rMGGAC predicts that B2CS (I-42d) has a median energy of optical transitions of 8.252 eV. HSE06+D3(BJ) predicts that Si2Sb2Te3S3 (P1) has a median energy of optical transitions of 3.594 eV. r2SCAN meta-GGA predicts that AgCuLi10O8 (C2/m) has a median energy of optical transitions of 4.287 eV and a mixing energy relative to Li5CuO4 and Li5AgO4 in the C2/m structure of 3.448 meV atom⁻¹. HSE06 hybrid DFT gives Pb2Sn2GeSTe4 (Imm2) a median energy of optical transitions of 2.122 eV.